We ran HSE06 hybrid DFT on RbMn₂PuCl₈ [R32] and found that its calculated bandgap is 3.4 eV.